Simulation summary

At the DFT (LDA) level, ordered Ba0.5Sr2.5SiO5 (Fmm2) (remark: doubtful: it includes the strain energy of another functional's geometry) shows an energy of mixing from Ba3SiO5 and Sr3SiO5 in the I4/mcm structure of 25.89 meV/atom.